First-principles data

Task: estimate the r2SCAN+rVV10 result for ReO3Me adsorbed on bare Cu(111) (coverage 1.14 × 10¹⁴ cm⁻², molecular state).
Answer: shortest adsorbate–surface Re–Cu distance 2.56 Å, shortest adsorbate–surface O–Cu distance 2.00 Å, largest Δd(Re-O) on adsorption 0.255 Å, largest Δd(Re-C) on adsorption 0.025 Å and largest Δd(C-H) on adsorption -0.001 Å